Computed values

According to HSE06, CuYSe2 (P3m1) has a calculated band gap of 1.4 eV.
At the MVS level, Li4BaAs2 (#166) shows a mean electron effective mass of 0.45 m_e.